Simulation summary

β-BiFeO₃ by harmonic phonons in HSE06 (as a correction to r2SCAN's, with PBEsol+U's Born charges) -> HSE06 highest zone-center phonon frequency without the non-analytical correction 632 1/cm, largest imaginary phonon frequency (HSE06, given as negative, 0 if none) -51 1/cm, lowest zone-center optical phonon frequency (HSE06, imaginary shown as negative) -46 1/cm, HSE06 frequency of the lowest cell-doubling zone-boundary mode (imaginary modes shown as negative) -51 1/cm, highest phonon wavenumber from the HSE06 hybrid functional 633 1/cm [expt.: BiFeO3 (R3c): highest zone-centre phonon = 598.84 cm⁻¹ (E mode, highest Raman-active mode)]
CaCu2O2 [I41/amd] by harmonic phonons in HSE06 (as a correction to r2SCAN's) -> HSE06 highest zone-center phonon frequency without the non-analytical correction 627 1/cm, largest imaginary phonon frequency (HSE06, given as negative, 0 if none) -107 1/cm, lowest zone-center optical phonon frequency (HSE06, imaginary shown as negative) 16 1/cm, lowest HSE06 phonon frequency among modes that double the primitive cell (negative if imaginary) -106.9 1/cm, highest phonon wavenumber from the HSE06 hybrid functional 679 1/cm